Crystal; Case; Functional; Remark; Result
amorphous HfO2 with 6.7×10¹⁴ OH/cm²; "reaction O-[C4H12NSi]* + Hf(OiPr)4 → O-Hf(OiPr)3* + [C4H12NSi]OiPr (Hf(OiPr)4 = tetraisopropoxohafnium) at a full inhibitor layer of bis(dimethylamino)dimethylsilane (bound by SiMe2(NMe2)2 + H* → SiC4H12N* + C2H7N; 1.7 per nm²), 1.19 nm² cell, gas at 10 Pa"; transition-state theory on r2SCAN+rVV10; "not checked against measurements; crowded by its periodic images; one patch of a glass that a learned potential made; with estimated vibrations"; "log₁₀ of the Arrhenius prefactor for the surface reaction starting from the adsorbed state, in s⁻¹, at 250 °C 11.3; log10(k/s⁻¹) from the adsorbed state at 250 °C -7.3"
TiN(100) (clean surface); "reaction Ru(EtCp)2 → C14H17Ru* + H* (by C-H scission, on the surface's metal atoms; Ru(EtCp)2 = bis(ethylcyclopentadienyl)ruthenium) at a full inhibitor layer of diethyl sulfide (bound by Et2S → C2H5S* + C2H5*; 2.2 per nm²), less one molecule per cell,, 1.78 nm² cell, gas at 10 Pa"; transition-state theory on rev-vdW-DF2//r2SCAN+rVV10; "not checked against measurements; assumes that the H is carried off; no saddle was found; other bonds change too; the inhibitors move aside, over an unknown barrier; the products lie above the transition state; with estimated vibrations"; "log10 of the site-normalised net rate (s⁻¹) at 150 °C, parallel reactions not considered -2.5; log10 of the site-normalised net rate (s⁻¹) at 250 °C, parallel reactions not considered -2.2; log10 of the site-normalised net rate (s⁻¹) at 350 °C, parallel reactions not considered -2.0"
amorphous SiO2 with 4.1×10¹⁴ OH/cm²; "H2O adsorbed on a full inhibitor layer of butanoic acid (bound by nPrCOOH + OH* → C4H7O2* + H2O; 3.4 per nm²), 1.45 nm² cell"; optB88-vdW//r2SCAN+rVV10; "r2SCAN+rVV10 missed its lab check on layers' densities and losses; one patch of a glass that a learned potential made; the slab has a lower form"; adsorption energy for molecular (undissociated) adsorption, negative if favourable -0.50 eV
clean W(110); "reaction [C6H5N]H* + Y(MeCp)3 → [C6H5N]Y(MeCp)2* + MeCpH (Y(MeCp)3 = tris(methylcyclopentadienyl)yttrium) at a full inhibitor layer of aniline (bound by aniline → C6H6N* + ½ H2; 2.7 per nm²), 1.48 nm² cell, gas at 10 Pa"; transition-state theory on rev-vdW-DF2//r2SCAN+rVV10; "not checked against measurements; with estimated vibrations"; log10(k/s⁻¹) from the adsorbed state at 250 °C -3.9